First-principles data

A surface O atom (bonded to 2 Hf, and to Si of the adsorbate; 0.2 Å below the adsorbate-free surface's top heavy atom; one of 2 alike) beside intact adsorbed Si2Cl6 on bare monoclinic-phase HfO₂ (001) substrate (coverage = 0.95/nm2) was studied in r2SCAN ΔSCF on r2SCAN+rVV10 geometries (remark: its lab check passed, but had no case like this; the surface is metastable, as it has a lower form; at best metastable, as a reacted form is lower), where its core-level O 1s binding energy (from the vacuum level of the adsorbate-free surface, calibrated to one measured line) equals 535.78 eV, its core-level O 1s binding-energy shift (relative to the substrate's own line) equals -0.27 eV, its initial-state part of the O 1s shift (relative to the substrate's own line) equals -0.24 eV and its final-state (screening) part of the O 1s shift (relative to the substrate's own line) equals -0.03 eV.